First-principles data

At the RPBE//rev-vdW-DF2 level, the reaction Ru(acac)2(CO)2* → Ru(acac)(CO)2* + acac* on Al-terminated RuAl(100) (acac: acetylacetonate) (remark: this method puts whole depositions too far uphill) shows a reaction energy E_rxn, non-interacting separate adsorbates of -2.31 eV. At the B2GP-PLYP-D3(BJ)//ωB97X-D3(BJ) level, the gas-phase ion-pair formation e⁻ + SiMe(OEt)3 → SiMe(OEt)2⁺ + OEt⁻ + e⁻ (remark: not checked against measurements) shows a thermodynamic energy threshold E_thr at 0 K of 9.29 eV.